Computed values

r2SCAN+U run on monoclinic Au₂NiGeO₄ (P2/m) finished: calculated lowest direct bandgap = 0.32 eV, calculated energy gap including spin-orbit interaction = 0.15 eV
DFT (r2SCAN) run on (101̄1) AlB2-type ZrB₂ surface (remark: on (10−11), with the saddle 0.49 eV below the gas) finished: r²SCAN barrier height Eb for dissociative chemisorption of gaseous H₂O = 0.00 eV